A niobium dopant on a hafnium site complexed with a scandium dopant on a hafnium site (NbHf–ScHf) in monoclinic hafnium oxide (space group P2_1/c) (charge +1, spin 1/2, about C1 symmetry, nucleus: O with 2 Hf at 2.04 Å and 1 Sc at 2.13 Å, 2.71 Å from the atom with the most spin) was studied in DD-PBE0 on HSE06 geometries, where its ¹⁷O A_iso equals -6.97 MHz, its anisotropic ¹⁷O hyperfine coupling constant b (A∥ = a + 2b) equals -8.91 MHz, its ¹⁷O CQ equals 1.02 MHz and its N↑ − N↓ in the atom's Voronoi cell equals 0.051 electrons.